First-principles data

Crystal & Case & Method & Result \\
\hline
gas-phase reaction Y(hfac)3 → Y(hfac)2 + hfac & hfac: hexafluoroacetylacetonato & PBE0-D3(BJ) & d$_{reactant}$(Y-O), leaving ligand 2.247 Å; sum of Wiberg-Mayer bond orders to the leaving ligand 0.84; net Bader charge on the leaving group in the reactant -0.79 e; unrelaxed electronic dissociation energy 603 kJ/mol \\
gas-phase reaction YCl2(OEt) → YCl2 + OEt & - & PBE0-D3(BJ) & d$_{reactant}$(Y-O), leaving ligand 1.968 Å; sum of Wiberg-Mayer bond orders to the leaving ligand 1.04; reciprocal of the compliance constant of the bond that breaks 350 N/m; net Bader charge on the leaving group in the reactant -0.68 e; unrelaxed electronic dissociation energy 491 kJ/mol \\
gas-phase reaction YCl2(OSiMe3) → YCl2 + OSiMe3 & - & PBE0-D3(BJ) & d$_{reactant}$(Y-O), leaving ligand 1.986 Å; sum of Wiberg-Mayer bond orders to the leaving ligand 0.99; reciprocal of the compliance constant of the bond that breaks 324 N/m; net Bader charge on the leaving group in the reactant -0.69 e; unrelaxed electronic dissociation energy 557 kJ/mol \\
the gas-phase reaction YCp2(OMe) → YCp2 + OMe & - & PBE0-D3(BJ) & d$_{reactant}$(Y-O), leaving ligand 2.014 Å; sum of Wiberg-Mayer bond orders to the leaving ligand 0.95; reciprocal of the compliance constant of the bond that breaks 290 N/m; net Bader charge on the leaving group in the reactant -0.73 e; unrelaxed electronic dissociation energy 476 kJ/mol \\
gas-phase reaction YCl2(OiPr) → YCl2 + OiPr & - & PBE0-D3(BJ) & d$_{reactant}$(Y-O), leaving ligand 1.967 Å; sum of Wiberg-Mayer bond orders to the leaving ligand 1.05; reciprocal of the compliance constant of the bond that breaks 350 N/m; net Bader charge on the leaving group in the reactant -0.67 e; unrelaxed electronic dissociation energy 495 kJ/mol \\